compound  case  theory  remark  ground-state QTAIM charge of C [e]  Bader charge of C with the core hole (hole charge included) [e]  extra electrons in the adsorbate's Bader volumes with the core hole relative to the ground state (overestimate of charge transfer)  full span of initial-state C 1s XPS shifts within the set of like atoms (highest − lowest) [eV]
dehydrated amorphous SiO2 surface exposing strained silicon atoms and bearing 1.4 free OH groups per square nanometer  C atom (bonded to 3 H and N; one of 2 alike) of intact adsorbed SiMe3(NMe2), adsorbed at an areal density of 0.69/nm²  r2SCAN on r2SCAN+rVV10 geometries  one small patch, and a learned potential made the glass; the surface is metastable, as it has a lower form  0.33  -0.78  0.10  0.16